| formula | case | method | remark | mean Born effective charge of Ti along a [e] | mean Born effective charge of Ti along b [e] | mean Born effective charge of Ti along c [e] | mean Born effective charge of Bi along a [e] | mean Born effective charge of Bi along b [e] | mean Born effective charge of Bi along c [e] |
|---|---|---|---|---|---|---|---|---|---|
| rutile TiO2 with 1 Bi for Ti and 1 F for O in 16 formula units | lowest arrangement found, stress-free, space group Fmm2, the ideal rutile cell's axes a ≤ b | PBEsol on r2SCAN+rVV10 geometries | not checked against measurements; the rutile cell can't hold a distortion that may lower it | 5.88 | 5.88 | 7.23 | 4.61 | 4.61 | 6.27 |